Task: estimate the harmonic transition-state theory on r2SCAN+rVV10//rev-vdW-DF2 result for CCHCHCCHC(a) → CCHCHC(a) + CHC(a) on oxygen-precovered rhodium (111) at 6.0 O nm⁻² (lateral cell area: 1.01 nm²) (remark: the same calculation in rev-vdW-DF2 missed its lab check on clean surfaces' barriers; the slab's lower magnetic state isn't used).
Answer: log10 of the rate constant of the forward reaction in s⁻¹ at 200 °C -5.3, log10 of the rate constant of the forward reaction in s⁻¹ at 300 °C -2.1, log10 of the rate constant of the forward reaction in s⁻¹ at 400 °C 0.3 and log10 of the site-normalized backward rate constant in s⁻¹ at unit coverages, 300 °C 1.9

Task: estimate the harmonic transition-state theory on optB88-vdW//rev-vdW-DF2 result for the reaction IrCl3* + Si(CH3)3* → IrCl2* + SiCl(CH3)3* on Ir(111) (remark: the same calculation in rev-vdW-DF2 missed its lab check on barriers).
Answer: log₁₀(k1/s⁻¹), forward step, per site with θ = 1 for each adsorbed reactant, T = 200 °C -2.3, log₁₀(k1/s⁻¹), forward step, per site with θ = 1 for each adsorbed reactant, T = 300 °C 0.4 and log₁₀(k1/s⁻¹), forward step, per site with θ = 1 for each adsorbed reactant, T = 400 °C 2.3

Task: estimate the harmonic transition-state theory on optB88-vdW//rev-vdW-DF2 result for the reaction Al(CH3CH(CH2)CH3)2(Me-amd)* → Al(CH3CH(CH2)CH3)(Me-amd)* + CH3CH(CH2)CH3* on Al-terminated RuAl(100) (Me-amd: N,N'-dimethylacetamidinate) (remark: the same calculation in rev-vdW-DF2 missed its lab check on barriers).
Answer: log10 of the rate constant of the forward reaction in s⁻¹ at 200 °C 7.7, log10 of the rate constant of the forward reaction in s⁻¹ at 300 °C 8.7, log10 of the rate constant of the forward reaction in s⁻¹ at 400 °C 9.5, log10 of the site-normalized backward rate constant in s⁻¹ at unit coverages, 300 °C 5.0 and reactive sticking coefficient at 300 °C (log10) 0.0

Q: What does harmonic transition-state theory on rev-vdW-DF2 give for the reaction Mo((CH3)3CN)2(N(CH3)2)2* → Mo(CH3C(CH2)(CH3)N)((CH3)3CN)(N(CH3)2)2* + H* on Mo(110) precovered with 9.1 NH per nm² (lateral cell area: 1.75 nm²) (remark: this method missed its lab check on clean surfaces' barriers; it may split as it lands; the layer rearranges into a higher form than its reference, and a lower one may exist; getting through the layer probably has a higher barrier; may be too fast, as any rise to the separated fragments isn't counted)?
A: The log10 of the rate constant of the forward reaction in s⁻¹ at 200 °C is 2.7, the log10 of the rate constant of the forward reaction in s⁻¹ at 300 °C is 3.4 and the log10 of the rate constant of the forward reaction in s⁻¹ at 400 °C is 3.9.

Q: What does harmonic transition-state theory on RPBE//rev-vdW-DF2 give for the reaction Ti(N(CH3)2)2* → Ti(N(CH3)2)* + N(CH3)2* on Si/Ti-terminated C54-TiSi2(131) (axes a < b < c)?
A: The log10 of the rate constant of the forward reaction in s⁻¹ at 200 °C is -4.8, the log10 of the rate constant of the forward reaction in s⁻¹ at 300 °C is -1.7, the log10 of the rate constant of the forward reaction in s⁻¹ at 400 °C is 0.5 and the log10 of the site-normalized backward rate constant in s⁻¹ at unit coverages, 300 °C is 5.6.

Task: estimate the harmonic transition-state theory on rev-vdW-DF2 result for the reaction Ru(Cp)* + O* → Ru(cyclo[CCHCHCHCH])* + OH* on Ru(0001) (remark: this method missed its lab check on barriers).
Answer: log₁₀(k1/s⁻¹), forward step, per site with θ = 1 for each adsorbed reactant, T = 200 °C -5.8, log₁₀(k1/s⁻¹), forward step, per site with θ = 1 for each adsorbed reactant, T = 300 °C -2.7, log₁₀(k1/s⁻¹), forward step, per site with θ = 1 for each adsorbed reactant, T = 400 °C -0.5 and log10 of the site-normalized backward rate constant in s⁻¹ at unit coverages, 300 °C 2.4

Q: What does harmonic transition-state theory on r2SCAN+rVV10//rev-vdW-DF2 give for the reaction CCHCHCHCC* → CHCHCHC* + C2* on Al-terminated Al3Ti(110) (remark: the same calculation in rev-vdW-DF2 missed its lab check on barriers; the barrier may be too low, as DFT didn't follow the whole path)?
A: The log10 of the rate constant of the forward reaction in s⁻¹ at 200 °C is 2.8, the log10 of the rate constant of the forward reaction in s⁻¹ at 300 °C is 4.6, the log10 of the rate constant of the forward reaction in s⁻¹ at 400 °C is 6.0 and the log10 of the site-normalized backward rate constant in s⁻¹ at unit coverages, 300 °C is 3.5.

Q: What does harmonic transition-state theory on rev-vdW-DF2 give for the dissociation of Al(N(CH3)2)F* into Al(N(CH3)2)* and F* on Al/Ni-terminated NiAl(110) (remark: this method missed its lab check on barriers)?
A: The log10 of the rate constant of the forward reaction in s⁻¹ at 200 °C is 2.3, the log10 of the rate constant of the forward reaction in s⁻¹ at 300 °C is 4.5, the log10 of the rate constant of the forward reaction in s⁻¹ at 400 °C is 5.9 and the log10 of the site-normalized backward rate constant in s⁻¹ at unit coverages, 300 °C is 13.0.

Q: What does harmonic transition-state theory on RPBE//rev-vdW-DF2 give for the dissociation of Mo(HCl)NCl3* into MoNCl3* and HCl* on Mo/N-terminated β-Mo2N(001) (remark: only an estimate, as no saddle converged)?
A: The log10 of the rate constant of the forward reaction in s⁻¹ at 200 °C is 12.4, the log10 of the rate constant of the forward reaction in s⁻¹ at 300 °C is 12.4, the log10 of the rate constant of the forward reaction in s⁻¹ at 400 °C is 12.4 and the log10 of the site-normalized backward rate constant in s⁻¹ at unit coverages, 300 °C is 10.3.

Q: What does harmonic transition-state theory on optB88-vdW//rev-vdW-DF2 give for CH3CHNCH3(ads) → CH3CNCH3(ads) + H(ads) on IrAl(110) with mixed Al/Ir termination (remark: the same calculation in rev-vdW-DF2 missed its lab check on barriers)?
A: The log10 of the rate constant of the forward reaction in s⁻¹ at 200 °C is 8.2, the log10 of the rate constant of the forward reaction in s⁻¹ at 300 °C is 9.2, the log10 of the rate constant of the forward reaction in s⁻¹ at 400 °C is 9.9, the log10 of the site-normalized backward rate constant in s⁻¹ at unit coverages, 300 °C is 2.2 and the reactive sticking coefficient at 300 °C (log10) is 0.0.

Task: estimate the harmonic transition-state theory on rev-vdW-DF2 result for bond scission in CH2C(CH)CH* yielding CHC(CH)CH* + H* on hexagonal MoSi2(10-11) terminated by Si atoms (remark: this method missed its lab check on barriers; a much lower path may exist).
Answer: log10 of the rate constant of the forward reaction in s⁻¹ at 200 °C 3.7, log10 of the rate constant of the forward reaction in s⁻¹ at 300 °C 5.3, log10 of the rate constant of the forward reaction in s⁻¹ at 400 °C 6.4 and log10 of the site-normalized backward rate constant in s⁻¹ at unit coverages, 300 °C 5.4

Q: What does harmonic transition-state theory on r2SCAN+rVV10//rev-vdW-DF2 give for cyclo[CH(CH2CH3)CH2CH2CH2CH2]* -> cyclo[C(CH2CH3)CH2CH2CH2CH2]* + H* on Si-terminated NiSi2(111) (remark: the same calculation in rev-vdW-DF2 missed its lab check on barriers)?
A: The log10 of the rate constant of the forward reaction in s⁻¹ at 200 °C is -2.9, the log10 of the rate constant of the forward reaction in s⁻¹ at 300 °C is -0.3, the log10 of the rate constant of the forward reaction in s⁻¹ at 400 °C is 1.5, the log10 of the site-normalized backward rate constant in s⁻¹ at unit coverages, 300 °C is -3.5 and the reactive sticking coefficient at 300 °C (log10) is -12.6.